W₂SeO₅ [I4/mmm]
functional: PET-OMAD-S (machine-learned potential)
isotropic shear modulus μ (Hill approximation): 95.84 GPa
isotropic Young's modulus in the Voigt–Reuss–Hill (VRH) scheme: 247.2 GPa
maximum phonon frequency at Γ (simulation cell): 887.0 1/cm
VRH Poisson's ratio: 0.290
longitudinal wave velocity of the polycrystalline aggregate: 6.819 km/s
polycrystalline shear wave velocity: 3.710 km/s

SrCaPt3Zn [R3m]
functional: MACE-MPA-0 (machine-learned potential)
isotropic shear modulus μ (Hill approximation): 38.05 GPa
isotropic Young's modulus in the Voigt–Reuss–Hill (VRH) scheme: 100.5 GPa
second-order elastic constant C11: 160.8 GPa
second-order elastic constant C12: 59.18 GPa
second-order elastic constant C13: 60.29 GPa
second-order elastic constant C33: 159.5 GPa

La₆Pb₃O₂ [I4/mmm]
functional: MACE-MPA-0 (machine-learned potential)
isotropic shear modulus μ (Hill approximation): 21.02 GPa
isotropic Young's modulus in the Voigt–Reuss–Hill (VRH) scheme: 55.07 GPa
second-order elastic constant C11: 71.19 GPa
second-order elastic constant C12: 43.27 GPa
second-order elastic constant C13: 29.50 GPa
second-order elastic constant C33: 87.42 GPa

Co2AuIn [P4/mmm]
functional: MACE-MPA-0 (machine-learned potential)
isotropic shear modulus μ (Hill approximation): 54.22 GPa
isotropic Young's modulus in the Voigt–Reuss–Hill (VRH) scheme: 143.7 GPa
second-order elastic constant C11: 199.2 GPa
second-order elastic constant C12: 97.36 GPa
second-order elastic constant C13: 120.7 GPa
second-order elastic constant C33: 157.9 GPa